Simulation summary

C₆H₂₀FeN₁₄O₈ (#2) by r2SCAN+rVV10 => 2p orbital population per N atom (occupied states) 2.9, band center ε_2p − E_VBM of occupied N states -6.12 eV, 1s orbital population per H atom (occupied states) 0.4, band center ε_1s − E_VBM of occupied H states -9.52 eV
Cu2CoTe3 (C2/m) by r2SCAN => Fermi-level DOS projected onto Cu 3d orbitals (per eV per Cu atom) 0.17, Fermi-level DOS projected onto Co 3d orbitals (per eV per Co atom) 0.45, Fermi-level DOS projected onto Te 5s orbitals (per eV per Te atom) 0.007, Fermi-level DOS projected onto Te 5p orbitals (per eV per Te atom) 0.46
TaNiTe₂ (#14) by r2SCAN+rVV10 => first-neighbor distance r(Ni–Ni) 2.48 Å, minimum nickel–tellurium bond distance d_min 2.54 Å, minimum nickel–tantalum bond distance d_min 2.64 Å
C4H5N3S (P-1) by r2SCAN+rVV10 => single-crystal elastic constant C24 1.2 GPa, single-crystal elastic constant C25 2.0 GPa, single-crystal elastic constant C26 -3.0 GPa, single-crystal elastic constant C34 0.8 GPa, single-crystal elastic constant C35 -0.2 GPa, single-crystal elastic constant C36 1.8 GPa
BiTeI (#156) by r2SCAN+rVV10 => K/G 1.74, P-wave velocity VP 2.33 km/s, shear-wave speed cs 1.33 km/s, mean sound speed 1.48 km/s, Debye temp. 131 K, minimal lattice thermal conductivity (k_min) 0.24 W m⁻¹ K⁻¹
Rb₃AgO₃ (#2) by r2SCAN => electron effective mass 14.00 m_0
LaRhCuAl₅ (#44) by r2SCAN => single-crystal elastic constant C11 172 GPa, single-crystal elastic constant C12 70.1 GPa, single-crystal elastic constant C13 47.7 GPa, single-crystal elastic constant C22 182 GPa, single-crystal elastic constant C23 74.7 GPa, single-crystal elastic constant C33 161 GPa
Ti₄CuC₂S (#187) by r2SCAN => maximum ρλ over the transport axes 29.3 ×10⁻¹⁶ Ω m², current spin polarization -4 %
Ca₅PbS₆ (#12) by r2SCAN => minimum calcium–sulfur bond distance d_min 2.80 Å, minimum lead–sulfur bond distance d_min 2.95 Å
NaLi₂TlBr₆ (#146) by r2SCAN+rVV10 shifted to the HSE06 gap => calculated absorption onset relative to the band gap 0.05 eV, direct optical absorption onset E_onset at 10 μm⁻¹ 2.85 eV, α_dir(589 nm) 0.00 per μm, maximum theoretical PV efficiency for a 0.5-micrometer-thick absorber (direct absorption only) 9.8 %
NaCeSn2Br8 (P2/m) by r2SCAN+U shifted to the HSE06 gap => direct optical absorption onset E_onset at 1 μm⁻¹ 3.78 eV, calculated absorption onset relative to the band gap 0.41 eV, direct optical absorption onset E_onset at 10 μm⁻¹ 4.54 eV, α_dir(589 nm) 0.00 per μm, maximum theoretical PV efficiency for a 0.5-micrometer-thick absorber (direct absorption only) 0.4 %
Ba3SrN2F2 (Cm) by HSE06 => calculated energy band gap 2.17 eV
Ta₃Mo₂Pt (#123) by r2SCAN => single-crystal elastic constant C11 399 GPa, single-crystal elastic constant C12 189 GPa, single-crystal elastic constant C13 153 GPa, single-crystal elastic constant C33 418 GPa, single-crystal elastic constant C44 63.1 GPa, single-crystal elastic constant C66 64.5 GPa
TiTaMnRh (#99) by r2SCAN => 4d orbital population per Rh atom (occupied states) 8.3, normalized first moment of the occupied Rh 4d projected density of states about EF -3.78 eV
FrCaBr₃ (#221) by r2SCAN+rVV10 => ΔEf -2.24 eV atom⁻¹
Cu₂SeF (#12) by r2SCAN => real dielectric function ε1(633 nm) -0.97, absorptive part ε2 of the complex permittivity for 633 nm light 3.6
FeNi₆Rh (#187) by r2SCAN => ΔEf -0.04 eV atom⁻¹
Tl₂UCl₆ (#12) by r2SCAN+U => net magnetization 0.22 μB per atom
Hf3NiCu2 (Cmmm) by r2SCAN => 5d orbital population per Hf atom (occupied states) 3.2, normalized first moment of the occupied Hf 5d projected density of states about EF -2.45 eV, 3d orbital population per Ni atom (occupied states) 8.8, normalized first moment of the occupied Ni 3d projected density of states about EF -2.49 eV, 3d orbital population per Cu atom (occupied states) 9.6, normalized first moment of the occupied Cu 3d projected density of states about EF -3.61 eV
Rb₂SnS₃ (#2), Sn-119 Moessbauer spectrometry by r2SCAN+rVV10 => Sn Mössbauer isomer shift with respect to CaSnO₃ or SnO₂ 1.29 mm/s, nuclear quadrupole splitting of Sn 1.36 mm/s, Sn-site Vzz -14.5 ×10²¹ V/m², asymmetry parameter of the electric field gradient at Sn 0.92
Sc₃ZrCo₄ (#123) by r2SCAN => μ_0M_s 0.15 T, Fermi-level spin polarization 40 %
TaV₂W₃ (#123) by r2SCAN => volume-normalised absorption cross-section of a small spherical particle in water over 400–700 nm 12 μm²/μm³, volume-normalised absorption cross-section of a small spherical particle in water over 700–1350 nm 4.8 μm²/μm³
PdAu15 (P-6m2) by r2SCAN => ε2 at 0.5 eV excluding the intraband (Drude) term 24, ε2 at 0.75 eV excluding the intraband (Drude) term 9.1, ε2 at 1 eV excluding the intraband (Drude) term 5.5, ε2 at 1.25 eV excluding the intraband (Drude) term 5.6, ε2 at 1.5 eV excluding the intraband (Drude) term 6.9, ε2 at 2 eV excluding the intraband (Drude) term 6.3
WNiRhPt₃ (#63) by r2SCAN => average QTAIM atomic volume of W 12.9 Å³, average QTAIM atomic volume of Ni 10.4 Å³, average QTAIM atomic volume of Rh 14.3 Å³, average QTAIM atomic volume of Pt 16.2 Å³
K₃Mn₂Br₅Cl₂ (#139) by r2SCAN+U+rVV10 => minimum manganese–chlorine bond distance d_min 2.44 Å, minimum manganese–bromine bond distance d_min 2.66 Å, minimum potassium–chlorine bond distance d_min 3.03 Å, minimum potassium–bromine bond distance d_min 3.40 Å
Sc₁₂AgAl₃ (#123) by r2SCAN => calculated energy band gap 0.00 eV
LaAuSb (#8) by r2SCAN+rVV10 => calculated energy band gap 0.00 eV
ZnSb4(NH3)6S7 (P-1) by r2SCAN + SOC => r2SCAN gap with SOC 2.03 eV
Ca₃CuAu₆Ge₄ (#44) by r2SCAN => volume-normalised absorption cross-section of a small spherical particle in water over 400–700 nm 16 μm²/μm³, volume-normalised absorption cross-section of a small spherical particle in water over 700–1350 nm 5.3 μm²/μm³
La₂CuAgAs₂O₂ (#115) by r2SCAN => ε2 at 3 eV excluding the intraband (Drude) term 8.3, ε2 at 5 eV excluding the intraband (Drude) term 4.7
LaSc₂Mg (#99) by r2SCAN (remark: metallic, and in good metals electrons carry most of the heat) => K/G 1.77, P-wave velocity VP 4.46 km/s, shear-wave speed cs 2.53 km/s, mean sound speed 2.82 km/s, Debye temp. 277 K, minimal lattice thermal conductivity (k_min) 0.58 W m⁻¹ K⁻¹
La₂Ni₃RhGa₄ (#115) by r2SCAN => minimum nickel–gallium bond distance d_min 2.43 Å, minimum rhodium–gallium bond distance d_min 2.46 Å, minimum lanthanum–nickel bond distance d_min 3.21 Å